Task: estimate the DFT-r2SCAN result for Sc(TeO3)F (Pnna).
Answer: band-gap shift per unit pressure -87.3 meV/GPa, calculated dE_g/d ln V 4.78 eV, calculated slope of the minimum direct gap vs. ln(V/V0) 3.33 eV and bulk modulus B 54.8 GPa